DFT results

According to optB86b-vdW, ZrTiSe4 [P-4m2] (at 1.5 GPa) (remark: doubtful) has a density of states N(E) averaged over approximately EF ± 0.2 eV of 0.122 states/eV per atom.
At the LDA level, Mn3Al [I4/mmm] shows a density of states N(E) averaged over approximately EF ± 0.2 eV of 1.113 states/eV per atom, a mean carrier speed at the Fermi energy of 2.385 10⁵ m/s, a spin polarization ratio near the Fermi energy of -36.24 % and a maximum atom-resolved spin moment of 2.076 μ_B.